Computed values

otherwise H-covered Si(001)-(2×1) with SB steps (nonrebonded), reaction CH3* + H* → CH4(g) (recombinative desorption) at two neighbouring atoms of a step's edge (Si-CH3 and Ge-H), surface supercell of 4.73 nm² | transition-state theory on RPBE//r²SCAN+rVV10 (remark: r2SCAN+rVV10 missed its lab check on barriers; a spin crossing wasn't calculated; a state with two lone dangling bonds may have a lower, spin-polarized form) | log10 of the rate constant of crossing the barrier in s⁻¹ (400 °C) -5.6 | log10 of the rate constant of crossing the barrier in s⁻¹ (600 °C) -1.3 | log10 of the rate constant of crossing the barrier in s⁻¹ (800 °C) 1.4 | log10 of the rate constant of crossing the barrier in s⁻¹ (1000 °C) 3.2
amorphous SiO2 with a surface OH concentration of 4.1 per nm², reaction O-H* + O-AlEt2* → (O)2AlEt* + C2H6 (later ligand exchange; following O-H* + AlEt3 → O-AlEt2* + C2H6; the grafted Al is bonded to one O and one OH of the surface), surface supercell of 1.45 nm² | transition-state theory on RPBE//r²SCAN+rVV10 (remark: r2SCAN+rVV10 missed its lab check on barriers; a higher saddle may lie on the way; one patch of a glass that a learned potential made) | log10 of the rate constant of crossing the barrier in s⁻¹ (100 °C) 4.5 | log10 of the rate constant of crossing the barrier in s⁻¹ (200 °C) 6.1 | log10 of the rate constant of crossing the barrier in s⁻¹ (300 °C) 7.2 | log10 of the rate constant of crossing the barrier in s⁻¹ (400 °C) 7.9
clean Si(111)-2×2 with adatoms, reaction SiH3CH3(g) → SiH3* + CH3* (dissociative adsorption; SiH3 goes to the Si rest atom and CH3 to the Si adatom) at an adatom and the nearest rest atom (bare Si and bare Si), simulation cell of area 1.54 nm² | transition-state theory on rev-vdW-DF2//r²SCAN+rVV10 (remark: r2SCAN+rVV10 missed its lab check on barriers) | log10 of the rate constant of crossing the barrier in s⁻¹ (from the adsorbed state, 800 °C) 5.1 | log10 of the rate constant of crossing the barrier in s⁻¹ (from the adsorbed state, 1000 °C) 5.9